DFT results

compound, symmetry, case, theory, remark, E_f [eV atom⁻¹]
Hf4Sn3 intermetallic, P6/mmm, -, PET-OMat-S (machine-learned potential), -, -0.07
Mg2GaAl3O8, R-3m, -, GGA-PBE, doubtful: it includes the strain energy of another functional's geometry, -2.72
tantalum niobium molybdenum phosphide TaNbMoP3, Amm2, -, GGA-PBE, doubtful: it includes the strain energy of another functional's geometry, -0.88
Ga3Al2AsSb4, Imm2, -, PET-OMAD-S (machine-learned potential), -, -0.15
ordered InP0.6Sb0.4, R3m, -, GGA-PBEsol, -, -0.10
GaAlIn4As3Sb3, Cm, -, PET-MAD-S 1.6 (machine-learned potential), -, -0.29
ordered LiTa0.5Nb0.5O3, C2, -, GGA-PBE, -, -2.59
TaZrS2Se2, Pm, "sheet, 1L", DFT-LDA, doubtful: it includes the strain energy of another functional's geometry, -1.18